Y2Mg3 [P4/mmm, No. 123], neutral magnesium vacancy (site 3 of 4), calculated in a cell of 40 atoms / DFT-r2SCAN (remark: doubtful: the result may have an error that comes from the set-up or the analysis) / average nearest-neighbor outward relaxation at the defect site: -0.047 Å
Zn4Se3Te [Pmm2], neutral Te vacancy, 32-atom cell, from the pure elements / SCAN+rVV10 (remark: doubtful: it includes the strain energy of another functional's geometry) / E_form: 1.92 eV
Hf4TeS3H4Br4 [R3m, No. 160] / HSE06+D3 / mean atomic volume: 18.8 Å3/atom
Ga2CuSc2 [C2/m, No. 12], neutral copper vacancy, calculated in a cell of 30 atoms / DFT (LDA) / electronic density of states near the Fermi level (within about 0.4 eV): 0.780 states/eV per atom
rock-salt CaO [Fm-3m, No. 225], silver incorporated on the calcium sublattice, site fraction 1/27 / DFT-r2SCAN / a: 4.790 Å / average nearest-neighbor distance at the 6-coordinate dopant site: 2.444 Å / relative change in mean atomic volume: -0.303 %
L12 Pt3Mn [Pm-3m, No. 221], gallium incorporated on the platinum sublattice, site fraction 1/24 / r²SCAN-L / electronic density of states near the Fermi level (within about 0.4 eV): 0.689 states/eV per atom / spin polarization near EF: 24.03 % / total magnetization of the cell: 35.44 μ_B / maximum atom-resolved spin moment: 3.937 μ_B
L12 Pt3Sn [Pm-3m], (111) surface, 4.6 Å film / r²SCAN+SOC / calculated bandgap energy: 0.00 eV
InAuSc (11-20) [P-6m2, No. 187], 9.3 Å thick layer / HISS / electronic density of states near the Fermi level (within about 0.2 eV): 0.611 states/eV per atom
Zn3STe2 [C222, No. 21], silver incorporated on the zinc sublattice (next to 4 Te), site fraction 1/12 / BEEF-vdW / calculated energy gap between occupied and unoccupied states: 0.000 eV
CSi7 [C2/m] / DFT-PBEsol / electronic density of states near the Fermi level (within about 0.2 eV): 0.399 states/eV per atom
Pd8As2P [P-1], neutral As vacancy, 33-atom cell / DFT-HSE06 / electronic density of states near the Fermi level (within about 0.4 eV): 0.303 states/eV per atom
La2ScGe2 [P4/mbm], (100) surface, 14.9 Å film / DFT-HSE06 (remark: doubtful: it includes the strain energy of another functional's geometry) / E_surf: 1.29 J/m^2
Ru [Fm-3m, No. 225], substitutional palladium impurity, site fraction 1/27 / DFT-r2SCAN / a: 3.789 Å / average nearest-neighbor distance at the 12-coordinate dopant site: 2.716 Å / relative change in mean atomic volume: 0.333 %
Ni3C [P6_322, No. 182], neutral carbon self-interstitial, calculated in a cell of 24 atoms / DFT-HSE06 / electronic density of states near the Fermi level (within about 0.4 eV): 0.315 states/eV per atom
AlBNP [Pmc2_1, No. 26] / r²SCAN+D3(BJ)-ATM / calculated largest gap near EF: 1.045 eV / calculated energy gap between occupied and unoccupied states: 1.045 eV
Sn2Hg2RbCs3 [Pm, No. 6], barium incorporated on the rubidium sublattice, site fraction 1/4 / DFT-r2SCAN (remark: doubtful) / substitution energy E_sub: -0.23 eV